First-principles data

| Compound | System | Functional | Remark | Result |
|---|---|---|---|---|
| protonolysis reaction SnH₂Cl₂(g) + H₂(g) → SnH₃Cl(g) + HCl(g) | - | transition-state theory with Eckart tunneling on r²SCAN-D4//ωB97X-D3(BJ) | the same calculation in ωB97M-V missed its lab check on rates | log10 of the rate constant in cm³ molecule⁻¹ s⁻¹ (100 °C, high-pressure limit) -33.8; log10 of the rate constant in cm³ molecule⁻¹ s⁻¹ (200 °C, high-pressure limit) -29.1; log10 of the rate constant in cm³ molecule⁻¹ s⁻¹ (300 °C, high-pressure limit) -26.1; log10 of the rate constant in cm³ molecule⁻¹ s⁻¹ (400 °C, high-pressure limit) -23.9 |
| (Si, Ce):HfO₂, antipolar orthorhombic Pbca, Si/(all cations) = 6.25%, Ce/(all cations) = 6.25% | zero external stress, random alloy modelled by one Hf₂₈Si₂Ce₂O₆₄ SQS | DFT-LDA | not checked against measurements | energy relative to the polar Pca21 phase 9.4 meV per formula unit |
| single Pt atom adsorbed on Rh(110) | - | RPBE | the same calculation in r2SCAN+rVV10 missed its lab check on barriers | hopping diffusion barrier in the easiest direction 0.699 eV; hopping diffusion barrier in the second easiest direction 1.275 eV; barrier for exchange with a surface atom 0.869 eV |
| amorphous phase of In-Ga-Zn-O with 3:2:1 cation stoichiometry | O atom (of a hydroxyl; neighbours In at 2.12 Å (which has 6 O), In at 2.26 Å (6 O); H at 0.976 Å; 0.98 Å from the defect) at interstitial H (charge +1; as a hydroxyl; nearest metals Ga at 2.5 Å, In at 2.6 Å, In at 2.7 Å, In at 2.8 Å and In at 2.8 Å) | r²SCAN ΔSCF | a learned potential made the glass; without the cell's charged background, about 0.2 eV higher per unit of positive charge | core-level O 1s binding-energy shift (relative to its element's mean in the defect-free film) 1.10 eV |
| β-Ga₂O₃ | Ti-on-Ga substitution paired with a Ga-site vacancy, charge -2, on the Ga site with 4 O at 1.84 to 1.87 Å, atom: O with 3 Ga at 1.89 to 1.94 Å, 2.0 Å from the defect | PBEsol ΔSCF on r²SCAN geometries | such values missed their lab check | core-level O 1s binding-energy shift (relative to the same site in the perfect crystal) -1.84 eV; core-level O 1s binding-energy shift (relative to the mean over O's sites in the perfect crystal) -1.73 eV |
| AlN | Ti-on-Al substitution paired with H at an interstitial site, charge +1, spin 1/2, about Cs symmetry, nucleus: Al with 4 N at 1.86 to 1.98 Å and 1 H at 2.08 Å, 3.07 Å from the atom with the most spin | DD-PBE0 on HSE06 geometries | this charge is never the stable one; the isotropic part lacks core polarization | isotropic ²⁷Al hyperfine coupling a 7.85 MHz; axial ²⁷Al hyperfine coupling b (A∥ = a + 2b) 0.49 MHz |
| interstitial gallium near the interface between amorphous Al₂O₃ and the underlying amorphous InGa₃Zn₂O₈ | 6.8 Å into the amorphous InGa3Zn2O8 from interface 1, bonded to 4 O at charge +3, bonded to 1 In + 3 O at charge +1 | hybrid DFT (HSE06) | one site in one model; one charge is only metastable; the glass itself may hold the carrier; not converged with the cell's size; this method missed its lab check | transition level above valence band of amorphous InGa3Zn2O8 (+3/+1) 2.97 eV; transition level below conduction band of amorphous InGa3Zn2O8 (+3/+1) -0.11 eV; transition level above valence band of amorphous Al2O3 (+3/+1) 2.75 eV; transition level below conduction band of amorphous Al2O3 (+3/+1) 2.69 eV |
| Ge | P-vacancy complex, at the measured lattice, charge 0, spin 1/2, about Cs symmetry, nucleus: Ge with 4 Ge at 2.44 to 2.49 Å, 5.86 Å from the atom with the most spin, mean of 2 alike | r²SCAN on HSE06 geometries | probably depends on the cell's size; sensitive to the k-mesh; rough, as it's sensitive to the k-mesh; the isotropic part lacks core polarization | isotropic ⁷³Ge hyperfine coupling a -10.7 MHz; axial ⁷³Ge hyperfine coupling b (A∥ = a + 2b) -2.23 MHz |